N on O's site with added H near the interface of amorphous Al2O3 on β-Ga2O3(-201) (5.9 Å into β-Ga2O3 from interface 1) was studied in HSE06 (remark: one site in one model; its depth differs with its charge; not checked against measurements), where its binding energy (positive if bound) relative to interstitial H 4.3 Å into the β-Ga2O3 (Fermi level at the VBM of β-Ga2O3) equals -0.87 eV, its binding energy (positive if bound) relative to interstitial H 4.3 Å into the β-Ga2O3 (Fermi level at mid-gap of β-Ga2O3) equals 0.63 eV and its binding energy (positive if bound) relative to interstitial H 4.3 Å into the β-Ga2O3 (Fermi level at the CBM of β-Ga2O3) equals 0.63 eV.